DFT results

At the r2SCAN+rVV10 level, orthorhombic GeSe(100) on hexagonal BaNiO₃(10-10) shows a work of separation of 0.441 J m⁻², a shortest interatomic distance across the interface of 3.23 angstrom and an interface dipole of 0.714 eV.
According to r2SCAN+rVV10, P4/nmm Bi2OS2(001) on I4/mmm Ba2SnO4(001), fit 2 has a work of separation of 0.391 J m⁻², a shortest interatomic distance across the interface of 3.11 angstrom and an interface dipole of 0.689 eV.
At the r2SCAN+rVV10 level, P63/mmc Nb2AlC(0001) on P63/mmc MnTe(0001) (remark: this method failed a lab check: work of separation) shows a work of separation of 2.43 J m⁻².
According to r2SCAN+rVV10, KYS$_{2}$(0001) deposited on cubic ZrO$_{2}$(111) has a work of separation of 0.206 J m⁻², a shortest interatomic distance across the interface of 2.91 angstrom and an interface dipole of -0.782 eV.
At the r2SCAN+rVV10 level, ZrRh$_{3}$(100) deposited on InAs(100) (remark: this method failed a lab check: work of separation) shows a work of separation of 3.09 J m⁻².
According to r2SCAN+rVV10, CoB(210) deposited on Bi$_{2}$GeO$_{5}$(100) (remark: this method failed a lab check: work of separation) has a work of separation of 1.67 J m⁻².
At the r2SCAN+rVV10 level, Ba$_{3}$P$_{4}$(110) deposited on TlSe(211) shows a work of separation of 0.890 J m⁻², a shortest interatomic distance across the interface of 2.25 angstrom and an interface dipole of -1.56 eV.
At the r2SCAN+rVV10 level, Im-3m Ta(100) on Fm-3m TbAs(100) shows a work of separation of 2.13 J m⁻², a shortest interatomic distance across the interface of 2.63 angstrom and a contact potential difference V$_{CPD}$ of 0.0655 eV.
At the r2SCAN+rVV10 level, Im-3m Li(110) on P6/mmm MgB2(10-11) shows a work of separation of 1.83 J m⁻², a shortest interatomic distance across the interface of 2.22 angstrom and a contact potential difference V$_{CPD}$ of -0.376 eV.
According to r2SCAN+rVV10, P63/mmc C(0001) on I-42d ZnSnSb2(101) (remark: this method failed a lab check: work of separation) has a work of separation of 0.151 J m⁻².
According to r2SCAN+rVV10, BaZnO$_{2}$(10$\bar{1}$0) deposited on BaZnOS(110), lattice match 2 has a work of separation of 1.96 J m⁻², a shortest interatomic distance across the interface of 1.94 angstrom and an interface dipole of -2.37 eV.
At the r2SCAN+rVV10 level, Fm-3m Li2S(110) on Ia-3 La2O3(110) shows a work of separation of 1.18 J m⁻², a shortest interatomic distance across the interface of 1.89 angstrom and an interface dipole of 2.20 eV.